[r2SCAN+rVV10] Ba6Bi2PTe (P21/c): DOS at EF = 0.29 per eV per atom